Simulation summary

r2SCAN meta-GGA gives Ga-site Cd (Cd_Ga) in GaAs (gallium monoarsenide) (charge state -1) a diagonal element of the isotropic on-site force-constant matrix of Cd of 7.4 eV/Å².
HSE06 hybrid DFT predicts that Si-site Cd (Cd_Si) in 3C-carborundum (space group F-43m) (q = +1, 3 unpaired spins) (remark: from a small supercell, whose images affect the defect strongly) has an on-site spring constant k_min of cadmium in the most compliant direction of 12.4 eV/Å², an intermediate principal on-site spring constant k_mid of cadmium of 12.8 eV/Å² and an on-site spring constant k_max of cadmium in the direction of greatest stiffness of 12.8 eV/Å².
r2SCAN meta-GGA predicts that CdTe (cadmium(II) telluride) has a diagonal element of the isotropic on-site force-constant matrix of Cd of 4.5 eV/Å².